1. α-Al₂O₃ (R3̄c), interstitial Fe (Feᵢ), spin magnetic moments of 1 and 2 μB in charge states -1 and -2, respectively: HSE (remark: one charge is never the lowest (negative U); the spin is unsure; a lower electronic state was found; from an extrapolated curve; such values missed their lab check) reorganisation energy λ for q = -2, starting at the q = -1 equilibrium geometry 2.61 eV
2. Hf1 O4 Zr1 (Pc), substitutional Sr on the Hf site (Sr_Hf), spin magnetic moments of 2 and 1 μB in charge states +2 and +1, respectively: HISS (remark: the same atoms are lower as another defect; such values missed their lab check) reorganisation energy λ for q = +2, starting at the q = +1 equilibrium geometry 1.34 eV, SHR in charge state +2, from the geometry of charge state +1 42, accepting-mode phonon energy ħΩ for charge state +2, along the +2/+1 configuration coordinate 27 meV, reorganisation energy λ for q = +1, starting at the q = +2 equilibrium geometry 1.52 eV, SHR in charge state +1, from the geometry of charge state +2 46, accepting-mode phonon energy ħΩ for charge state +1, along the +2/+1 configuration coordinate 29 meV